First-principles data

[HSE06 on r²SCAN geometries] amorphous form of InGaZnO4, In atom (neighbours O at 2.10, 2.14, 2.19, 2.21 and 2.25 Å; nearest metal In at 3.23 Å; 4.96 Å from the defect) at an O vacancy (charge +1; the missing O was bonded to 1 In, 1 Ga and 2 Zn; nearest metals Ga at 1.9 Å, Zn at 2.2 Å, Zn at 2.3 Å, In at 2.5 Å and Zn at 3.3 Å) (remark: a learned potential made the glass; it may ionize in a larger cell; this form is never the stable one in HSE06): net s spin on the atom (in its PAW sphere) = 0.008 electrons, net p spin on the atom (in its PAW sphere) = 0.003 electrons, net d spin on the atom (in its PAW sphere) = 0.000 electrons